DFT results

Q: What does r²SCAN give for Al substituting for Si (4-fold site) in MgLa2Zn4Si3 (C222) (1 in 9)?
A: The mean density of states in a window of roughly ±0.4 eV centred on E_F is 0.263 states/eV per atom.

Q: What does r2SCAN+SOC give for Y substituting for Sc (next to 4 As and 2 Se) in Sc5As2Se2 (Cmce) (1 in 20)?
A: The mean density of states in a window of roughly ±0.4 eV centred on E_F is 0.760 states/eV per atom.

Task: estimate the r2SCAN+SOC result for the point defect V_Ge^{0} (next to 5 Mo and 5 W) in ordered W2.5Mo2.5Ge3 (P1) (32-atom cell).
Answer: mean density of states in a window of roughly ±0.4 eV centred on E_F 0.559 states/eV per atom

Q: What does r²SCAN give for the point defect V_Ag^{0} in SnAg4Au4 (I4/mmm) (27-atom cell)?
A: The mean density of states in a window of roughly ±0.4 eV centred on E_F is 0.273 states/eV per atom.